compound & symmetry & method & magnetic moment [μB per atom] \\
\hline
orthorhombic AgNbS$_4$Si & Amm2 & r2SCAN+rVV10 & 0.00 \\